Calculated properties

reaction HfCpN* → Hf(Cp)* + N* on Hf/N-terminated HfN(100) by rev-vdW-DF2 (remark: this method puts whole depositions too far uphill) -> reaction energy for separately adsorbed reactants and products 2.52 eV
the reaction CF3C(O)2CC(CF3)O* → CC(CF3)O* + CF3C(O)O* on Ir(100) by RPBE//rev-vdW-DF2 (remark: not checked against measurements) -> reaction energy for separately adsorbed reactants and products -1.30 eV
Zn<sub>2</sub>SiO<sub>4</sub> glass, reaction Si-O + H2 → Si-H + H-O of one molecule with one Si-O bond, attack on Si with 4 O ligands, at one bond of length 1.6 Å selected for a low TS, leaving O attached to 1 Si and 1 Zn at 109° relative to the bond by PBE0-D3(BJ) on r2SCAN+rVV10 geometries (remark: the same calculation in r2SCAN+rVV10 missed its lab check on reaction energies; a learned potential made the glass; other bonds change too; the search is unsure in glasses with a metal; reducing the cations instead may be far more favourable) -> energy of reaction from the separated gas molecule and glass, negative when energetically favored 0.39 eV
bare monoclinic HfO2(001), etch step *HfBr2 + HBr(g) → *HfBr2-Br + H (on 1 O), where Br is shared with Hf (HBr splitting its H-Br bond; once the site has reacted with 2 HBr), 1.06 nm² cell by HSE06-D3(BJ)//r2SCAN+rVV10 (remark: not checked against measurements; other bonds change too; the product isn't quite the equation's; the surface is metastable, as it has a lower form) -> reaction energy ΔE<sub>r</sub> from the isolated reactants to the product -1.52 eV
La<sub>2</sub>Si<sub>2</sub>O<sub>7</sub> glass, reaction Si-O + H2 → Si-H + H-O of one molecule with one Si-O bond, for cleavage of one typical Si–O bond of length 1.61 Å, Si center bound to 4 O, departing O bound to 1 Si and 2 La, angles at O of 95° and 139° to the bond by rev-vdW-DF2 on r2SCAN+rVV10 geometries (remark: the same calculation in r2SCAN+rVV10 missed its lab check on reaction energies; a learned potential made the glass; other bonds change too; the search is unsure in glasses with a metal; the attacked bond doesn't fully break) -> energy of reaction from the separated gas molecule and glass, negative when energetically favored 1.48 eV
Ge(100)-p(2×2) with tilted dimers and no adsorbates, reaction SiH3* → SiH2* + H* (further dissociation; following SiH3(NiPr2) → SiH3* + NiPr2*; the grafted Si is bonded to one Ge of the surface), 1.28 nm² surface cell by RPBE//r2SCAN+rVV10 (remark: not checked against measurements) -> reaction energy to the product, at the best site found 0.04 eV
amorphous Al2SiO5, reaction Al-O + HBr → Al-Br + H-O of one molecule with one Al-O bond, at one 1.81 Å bond picked as typical, with the attacked Al bonded to 4 O, and the leaving O to 3 Al at angles of 110° and 115° to the bond by rev-vdW-DF2 on r2SCAN+rVV10 geometries (remark: the same calculation in r2SCAN+rVV10 missed its lab check on reaction energies; a learned potential made the glass; other bonds change too; the search is unsure in glasses with a metal; the attacked bond doesn't fully break; the search may have missed a lower form) -> energy of reaction from the separated gas molecule and glass, negative when energetically favored 1.09 eV
elementary step Ti(CH<sub>3</sub>)Cl<sub>3</sub>* + SiCl<sub>3</sub>* → Ti(CH<sub>3</sub>)Cl<sub>2</sub>* + SiCl<sub>4</sub>* on Si/Ti-terminated Ti<sub>5</sub>Si<sub>3</sub>(0001) by RPBE//rev-vdW-DF2 (remark: this method puts whole depositions too far uphill; the program warned about an electronic state) -> reaction energy for separately adsorbed reactants and products 0.57 eV
migration of the cyclo[C(CHCH<sub>3</sub>)CHCHCHCH] ligand from Rh(cyclo[C(CHCH<sub>3</sub>)CHCHCHCH])(cod)* onto the Rh(211) surface, leaving Rh(cod)*, cod: 1,5-cyclooctadiene by r2SCAN+rVV10//rev-vdW-DF2 (remark: this method puts whole depositions too far uphill; a bond is so stretched that an adsorbate may be little more than its pieces; an adsorbate's ring lies on the surface, and has nearly left its metal; the slab's lower magnetic state isn't used) -> reaction energy for separately adsorbed reactants and products -0.88 eV
the reaction H2* → 2 H* on Al/Rh-terminated RhAl(110) precovered with 13.8 H per nm², 1.01 nm² cell by rev-vdW-DF2 (remark: not checked against measurements) -> reaction energy for separately adsorbed reactants and products -0.05 eV
reaction Al(N(CH3)2)2I* → Al(N(CH3)2)I* + N(CH3)2* on Al-terminated D023-ZrAl3(110) by optB88-vdW//rev-vdW-DF2 (remark: this method puts whole depositions too far uphill) -> reaction energy for separately adsorbed reactants and products -0.34 eV
amorphous ZnSnO3, reaction Zn-O + H2O → Zn-OH + H-O of one molecule with one Zn-O bond, at one 2.06 Å bond picked as typical, with the attacked Zn bonded to 5 O, and the leaving O to 2 Sn and 2 Zn at angles of 104°, 109° and 110° to the bond by r2SCAN on r2SCAN+rVV10 geometries (remark: the same calculation in r2SCAN+rVV10 missed its lab check on reaction energies; a learned potential made the glass; other bonds change too; the search is unsure in glasses with a metal; the energy may include a settling of the glass) -> energy of reaction from the separated gas molecule and glass, negative when energetically favored 1.23 eV
CH<sub>3</sub>CH<sub>2</sub>CH<sub>2</sub>CH* → CH<sub>3</sub>CH<sub>2</sub>CH<sub>2</sub>C* + H* on Co/Si-terminated CoSi<sub>2</sub>(110) by optB88-vdW//rev-vdW-DF2 (remark: not checked against measurements) -> reaction energy for separately adsorbed reactants and products 0.50 eV
(0001)-oriented α-Al<sub>2</sub>O<sub>3</sub> with a hydroxylated surface, 15.3 bridge-bonded OH per nm², reaction O-AlMeCl* + O3 → O-AlCl(OOOMe)* (oxidant's insertion; following O-H* + AlMe2Cl → O-AlMeCl* + CH4; the grafted Al is bonded to one O and two OH of the surface), 1.37 nm² surface cell by RPBE//r2SCAN+rVV10 (remark: not checked against measurements) -> overall reaction energy, from the separated reactants to the product -2.55 eV, reaction energy relative to the separated reactants, product at the best site found -2.79 eV
surface reaction N<sub>2</sub>H<sub>4</sub>(ads) → 2 NH<sub>2</sub>(ads) on Ru(10-15) with NH preadsorbed at a coverage of 8.9 nm⁻², surface cell area 1.35 nm² by r2SCAN+rVV10//rev-vdW-DF2 (remark: not checked against measurements) -> reaction energy for separately adsorbed reactants and products -2.33 eV
bond scission in SiH<sub>2</sub>CH<sub>3</sub>* to give CH<sub>3</sub>* and SiH<sub>2</sub>* on ZrSi<sub>2</sub>(021) with Si termination (axis convention c < a < b) by r2SCAN+rVV10//rev-vdW-DF2 (remark: not checked against measurements) -> reaction energy for separately adsorbed reactants and products -0.32 eV
reaction Al(iPr-amd)(C2H5)2* → Al(iPr-amd)(C2H5)* + C2H5* on Al/Cu-terminated θ-CuAl2(101), iPr-amd: N,N'-diisopropylacetamidinate by r2SCAN+rVV10//rev-vdW-DF2 (remark: this method puts whole depositions too far uphill) -> reaction energy for separately adsorbed reactants and products -0.87 eV
decomposition of surface-bound CH<sub>3</sub>I to surface-bound CH<sub>3</sub> and iodine adatom on Pt(111) by rev-vdW-DF2 (remark: not checked against measurements) -> reaction energy for separately adsorbed reactants and products -1.28 eV
otherwise H-covered diamond(001)-2×1, reaction F* + H* → HF(g) (recombinative desorption) at the two atoms of one dimer (C-F and C-H), 1.01 nm² cell by HSE06-D3(BJ)//r2SCAN+rVV10 (remark: not checked against measurements) -> net reaction energy to the desorbed, separated products 3.16 eV, energy of reaction to the adsorbed products (desorption not included) 2.73 eV, desorption energy E<sub>des</sub> (gaseous product) 0.43 eV
MgSiO<sub>3</sub> glass, reaction Mg-O + HCl → Mg-Cl + H-O of one molecule with one Mg-O bond, at a representative 2.35 Å Mg–O bond, with the attacked Mg coordinated by 6 O, and the leaving O by 1 Si and 3 Mg at 79°, 113° and 126° to that bond by PBE0-D3(BJ) on r2SCAN+rVV10 geometries (remark: the same calculation in r2SCAN+rVV10 missed its lab check on reaction energies; a learned potential made the glass; other bonds change too; the search is unsure in glasses with a metal; the molecule splits at another bond first) -> energy of reaction from the separated gas molecule and glass, negative when energetically favored 0.65 eV
bare InAs(110) surface, etch step (*AsH)(*Cl)InCl2 → the surface without it + InCl3(g) (InCl3 leaving; once the site has reacted with 3 HCl), 1.57 nm² surface cell by rev-vdW-DF2//r2SCAN+rVV10 (remark: not checked against measurements) -> energy change of reaction through to fully separated products 1.59 eV, desorption energy of the product molecule 1.59 eV
H elimination from adsorbed SiH<sub>3</sub>Cl to adsorbed SiH<sub>2</sub>Cl on Si-terminated PtSi(011) (lattice axes b < a < c) carrying 17.7 Pt/nm², surface cell area 1.58 nm² by RPBE//rev-vdW-DF2 (remark: not checked against measurements; an adsorbed state may be short-lived; it may split as it lands) -> reaction energy for separately adsorbed reactants and products -1.33 eV
2×1-reconstructed silicon (100) surface with each dimer capped by one OH and one H, every OH at the same end along the row, reaction O-H* + O-InMe2* → (O)2InMe* + CH4 (later ligand exchange; following O-H* + InMe3 → O-InMe2* + CH4; the grafted In is bonded to one O and one OH of the surface), 1.18 nm² supercell by rev-vdW-DF2//r2SCAN+rVV10 (remark: not checked against measurements) -> E(separated products) − E(initial state) -0.01 eV, energy change to the adsorbed products, before desorption -0.18 eV, desorption energy of the gaseous byproduct 0.16 eV
reaction Hf(CH3)(Cp)* → Hf(CH3)* + (Cp)* on Si-terminated HfSi(210) (axes b < c < a) by r2SCAN+rVV10//rev-vdW-DF2 (remark: this method puts whole depositions too far uphill) -> reaction energy for separately adsorbed reactants and products 1.73 eV